DFT results

With DFT (PBEsol), we obtain for Rb2InLuS4 (P2/m) (on the lattice of Rb2InScS4) a lowest optical phonon at the zone centre (negative if imaginary) of 55.55 cm⁻¹, a mean electronic relative permittivity of 5.610 and a long-wavelength refractive index (mean over directions) of 2.369.

Calculations on Rb2Ca2SbBi (#99) (uniaxially strained by -3% along [100]) with DFT (PBEsol) yield a lowest optical phonon at the zone centre (negative if imaginary) of 46.14 cm⁻¹.

Calculations on SC16 GaAs (#205) (uniaxially strained by +1% along [001]) with SevenNet-l3i5 (machine-learned potential) yield a lowest optical phonon at the zone centre (negative if imaginary) of 59.39 cm⁻¹.

Calculations on BaTiMnP2O (#47) (at the lattice parameters of BaTiMnAs2O) with DFT (PBEsol) yield a lowest optical phonon at the zone centre (negative if imaginary) of -69.84 cm⁻¹.